Compound & Space group & System & Method & Remark & Result & lab value \\
\hline
Ta6C2N & P312 & - & PBE & - & a-axis lattice constant 5.379 Å; lattice constant c 4.944 Å; theoretical density 15.06 g/cm3; mean distance to the closest neighbouring atom 2.176 Å; shortest nearest-neighbor distance 2.174 Å & - \\
Ge2S5Se3Sn2 & - & 2D form & HSE03 & doubtful & CBM depth below vacuum 5.49 eV & - \\
hexagonal GeSb4Te7 & P-3m1 & - & HSE06 & - & calculated widest band gap in the vicinity of the Fermi level 0.500 eV; calculated electronic gap between occupied and empty levels 0.500 eV & GeSb4Te7 (amorphous): optical gap 0.5 eV (film, optical transmission) \\
Hf3O8Zr & Pmm2 & N substitutional on O (N_O) (site 6 of 6), 1 in 16 & PBEsol & doubtful: it includes the strain energy of another functional's geometry & substitution energy 5.28 eV & - \\
B1 lead(II) telluride & - & (110) surface, 13.7 Å film & r2SCAN+rVV10 & doubtful: it includes the strain energy of another functional's geometry & surface energy γ 0.45 J m⁻² & - \\
C3Si & R3m & (11-20) surface, 4.3 Å film & PW91 & - & calculated VBM–CBM gap 0.48 eV & - \\
PtTe & R-3m & sheet, 4 layers & rev-vdW-DF2 & - & mean density of states in a window of roughly ±0.2 eV centred on E_F 0.490 states/eV per atom & - \\
Al6LaY & P-6m2 & - & PBEsol & - & theoretical density 3.957 g/cm3; mean distance to the closest neighbouring atom 2.848 Å; a-axis lattice constant 6.431 Å; lattice constant c 4.566 Å; mean interatomic distance between yttrium and its 12 nearest neighbouring atoms 3.163 Å; mean interatomic distance between lanthanum and its 12 nearest neighbouring atoms 3.175 Å & - \\
Ni4SiGeO8 & F-43m & - & HSE06 & doubtful & calculated VBM–CBM gap 4.20 eV & - \\
BGaP2 & P-4m2 & (100) surface, 15.8 Å film & PBE & doubtful: the gap is so narrow that the bands may be crossed or inverted & calculated E_g (direct) 0.202 eV & - \\
Tl3AsSe3 & R3m & (11-20) surface, 9.8 Å film & WC & - & calculated VBM–CBM gap 1.08 eV & bulk Tl3AsSe3 (R3m): band gap 1.3 eV \\
AlInN5Sc2Y & Imm2 & (010) surface, 4.6 Å film & r2SCAN & - & CBM depth below vacuum 2.28 eV & - \\
ilmenite magnesium metastannate & - & (11-20) surface, 10.6 Å film & PBE & doubtful: it includes the strain energy of another functional's geometry & surface energy γ 1.57 J m⁻² & - \\
Cl6MnNi2 & C2/m & 2D form, 2 layers & vdW-DF-cx & - & largest local magnetic moment (spin contribution) 4.583 Bohr magnetons & - \\
V2SnGeH2 & Pmm2 & - & AM05 & - & atomic volume 11.4 Å³ per atom & - \\
S6Si2Sn & C2 & - & PBE+D3 & doubtful & hole effective mass (harmonic mean over directions) 1.731 m₀ & - \\
half-Heusler hafnium nickel tin & F-43m & - & MACE-MPA-0 (machine-learned potential) & - & E_f -0.63 eV/atom & - \\
Ge3SSeTe & - & 2D form & LDA & doubtful & ionization potential 5.90 eV & - \\
Al3NiPt & P3m1 & (11-20) surface, 6.2 Å film & WC & - & work function φ 4.52 eV & - \\
AsO8PSc2 & I-4m2 & neutral antisite P on the As sublattice (P_As), 48-atom cell, from the pure elements & MACE-MPA-0 (machine-learned potential) & - & E_form -3.97 eV & - \\
AsIn2P & P-4m2 & - & PET-OMAD-S+D3(BJ) (machine-learned potential) & - & atomic volume 26.0 Å³ per atom & - \\
Cd2Ni3SiTi3 & Amm2 & - & LDA & doubtful: it includes the strain energy of another functional's geometry & alloy formation enthalpy from the P-62m parent compounds TiNiCd and TiNiSi -31.94 meV atom⁻¹ & - \\
HfO8Ti2Zr & C222 & - & PBEsol & - & atomic volume 12.7 Å³ per atom & - \\
TaC & F-43m & (110) surface, 8.5 Å film & rev-vdW-DF2 & - & mean density of states in a window of roughly ±0.2 eV centred on E_F 0.310 states/eV per atom & - \\
rammelsbergite (nickel diarsenide) & - & (100) surface, 4.7 Å film & PBE & - & work function φ 4.74 eV & - \\
Ge4Si7Sn & P1 & neutral Si self-interstitial (Si_i), 24-atom cell, from the pure elements & PBE & - & E_form 3.22 eV & - \\
NbSTe3W & - & 2D form & PBE & doubtful & mean density of states in a window of roughly ±0.4 eV centred on E_F 0.532 states/eV per atom & - \\
TaW3 & Cmmm & (010) surface, 6.8 Å film & PBEsol & - & surface energy γ 3.47 J m⁻² & - \\
Pb2TeS & R-3m & Cl substituting for S, 1 in 7 & PBE & doubtful: it includes the strain energy of another functional's geometry & substitution energy -0.18 eV & - \\
FeB-type titanium monosilicide & - & (001) surface, 9.9 Å film & PBEsol & - & surface energy γ 2.68 J m⁻² & - \\
silver(I) carbonate (Ag2CO3) & P21/m & (001) surface, 9.8 Å film & PBEsol & - & CBM depth below vacuum 4.98 eV & - \\
AlInO3 & R3c & - & SevenNet-l3i5 (machine-learned potential) & - & atomic volume 10.6 Å³ per atom & - \\